Simulation summary

HSE06-D3(BJ)//r²SCAN+rVV10 predicts that the reaction Si-H* + Hf(NEt2)4 → Si-Hf(NEt2)3* + HNEt2 (ligand exchange on a hydrogen-ended surface) on dimerized Si(100)-(2×1), θ(H) = 1 ML, one H on every dimer atom (1.18 nm² cell) (remark: not checked against measurements; a lower path may exist) has an overall energy barrier including desorption (largest rise from any state to a later one) of 0.65 eV.